Computed values

| Compound | Symmetry | Method | Result |
|---|---|---|---|
| AgBaSb2 | P4/nmm | r2SCAN+rVV10 | worst-axis ρ_0λ 142 ×10⁻¹⁶ Ω m² |
| Sr3Zn2 | P4/mbm | r²SCAN | worst-axis ρ_0λ 26.2 ×10⁻¹⁶ Ω m² |
| Sc7AsS5 | Cmcm | r²SCAN | worst-axis ρ_0λ 36.7 ×10⁻¹⁶ Ω m²; degree of transport spin polarisation 7 % |
| Pt3PdNi7 | P1 | r²SCAN | worst-axis ρ_0λ 9.94 ×10⁻¹⁶ Ω m²; degree of transport spin polarisation 46 % |
| Ir2ZrScCa | I-4m2 | r²SCAN | worst-axis ρ_0λ 27.5 ×10⁻¹⁶ Ω m² |
| GaRh2 | Pnma | r²SCAN | worst-axis ρ_0λ 24.4 ×10⁻¹⁶ Ω m² |
| NbYSi | I4/mmm | r²SCAN | worst-axis ρ_0λ 37.7 ×10⁻¹⁶ Ω m² |
| Ir2LaP2 | P4/nmm | r²SCAN | worst-axis ρ_0λ 49.7 ×10⁻¹⁶ Ω m² |